DFT results

Formula & Symmetry & System & experiment & Functional & Calculated bandgap energy [eV] \\
\hline
Ti2AlC MAX phase & P63/mmc & +2% biaxial strain in the (0001) plane & unstrained Ti2AlC (MAX phase, P63/mmc): band gap = 0 eV (a metal, no gap) & DFT-LDA & 0.00 \\
HfAu2Sn & Fm-3m & - & - & HSEsol & 0.00 \\
rock-salt CaO & Fm$\bar{3}$m, No. 225 & at 16 GPa & CaO (Fm-3m) at ambient pressure: band gap = 6.9 eV (direct, from optical data) & PBE0@PBE & 6.31 \\
antifluorite Li$_2$S & Fm$\bar{3}$m, No. 225 & - & - & GW (G0W0@PBE) & 5.00 \\
Rb3W & Fm-3m & - & - & DFT (PBE) & 0.00 \\
rock-salt FNa & - & at 4.5 GPa & FNa (Fm-3m) at ambient pressure: band gap = 11.5 eV & DFT (PBE) & 6.74 \\
B2 RuZr & Pm$\bar{3}$m, No. 221 & at 6 GPa & - & DFT (PBE) & 0.00 \\
scandium indium nitride (ScInN$_2$) & P3m1, No. 156 & - & - & HSE06 hybrid DFT & 2.52 \\
zinc cadmium telluride (ZnCd$_3$Te$_4$) & P$\bar{4}$3m, No. 215 & - & - & DFT (PBE) & 0.89 \\
OSSr$_2$ & P4/mmm, No. 123 & - & - & HSEsol & 3.31 \\
CCaN$_2$ & R$\bar{3}$m, No. 166 & +0.8% biaxial strain in the (0001) plane & - & HSE06@PBE & 4.74 \\
NaCl-type BaS & - & +1% biaxial strain in the (001) plane, other dimensions held & unstrained BaS (rock salt, Fm-3m): band gap = 3.78 eV (indirect) & DFT (PBEsol) & 2.03 \\